First-principles data

| Formula | Symmetry | Case | Functional | Best power factor with electrons, as a mean over directions, by a model fitted to full matrix elements [μW/(cm K²)] |
|---|---|---|---|---|
| PbI2 | P63/mmc | carriers: electrons | a model fitted to full electron-phonon transport (PBEsol, on bands fitted to HSE06's, with spin-orbit coupling) | 2.8 |